First-principles data

B2Na3O6Sr (space group P-3m1, no. 164) by r²SCAN → volume 14 Å3/atom
C18H24N6NiS4 (space group C2, no. 5) by r2SCAN+rVV10 → volume 10 Å3/atom
Al7AuSr2 (space group P4mm, no. 99) by r²SCAN → volume 22 Å3/atom
CuPd6Zn (space group P4/mmm, no. 123) by r²SCAN → volume 14 Å3/atom
Cl3I2Tl5 (space group C2/m, no. 12) by r2SCAN+rVV10 → volume 36 Å3/atom
Ag2Ca3Pd2 (space group Cmmm, no. 65) by r²SCAN → volume 23 Å3/atom
IrSnTm (space group P-62m, no. 189) by r²SCAN → volume 20 Å3/atom
Na3SbTe6Tm2 (space group C2/m, no. 12) by r2SCAN+rVV10 → volume 31 Å3/atom